WC-type VN (space group P-6m2)
functional: the RPA on formation and cohesion (on r2SCAN's orbitals)
E_f (RPA): -1.18 eV/atom
lab value: VN (cubic, Fm-3m): formation enthalpy -217 kJ/mol